{"compound": "Ra4PbTe5", "space_group": "I4/mmm", "method": "hybrid DFT (HSE06)", "theoretical min. direct gap [eV]": 1.97}